First-principles data

GGA-PBE run on Mg₂Al₂O₅ (P1̄, #2) finished: density = 3.014 g/cm³, mean distance to the nearest neighbour = 1.812 Å, lattice constant a = 3.006 Å, lattice constant b = 7.165 Å, lattice constant c = 9.720 Å, mean distance from the Al site to its 3 nearest neighbours = 1.783 Å
GGA-PBEsol run on ZrTaSi2 (Pmc21) finished: density = 8.507 g/cm³, mean distance to the nearest neighbour = 2.530 Å, lattice constant a = 3.751 Å, lattice constant b = 5.120 Å, lattice constant c = 6.675 Å, mean distance from the Ta site to its 7 nearest neighbours = 2.692 Å